Simulation summary

Crystal	System	Theory	Remark	Result
amorphous InGaO_x (In/Ga = 1/5)	O atom (bonded to 1 In and 2 Ga; to 1 In and 3 Ga without the defect; 3.66 Å from the defect) at interstitial H (charge -1; as H on metal; nearest metals Ga at 1.5 Å, Ga at 2.6 Å, Ga at 2.7 Å, In at 2.8 Å and Ga at 3.1 Å)	r2SCAN	such values missed their lab check; a learned potential made the glass; usually not the lowest form at this charge; includes a lasting rearrangement of the glass	quadrupole coupling C_Q of ¹⁷O 3.31 MHz; field-gradient asymmetry η 0.87
HfO2:Sc (Pca2₁, 6.25% cation-site substitution, 1.56% of O sites vacant for charge balance)	clamped to the polar phase's (111) plane at -1% biaxial strain, in its own lowest orientation, one quasi-random Hf30Sc2O63 cell	r2SCAN+rVV10	not checked against measurements	energy relative to the polar Pca21 film -0.6 meV per formula unit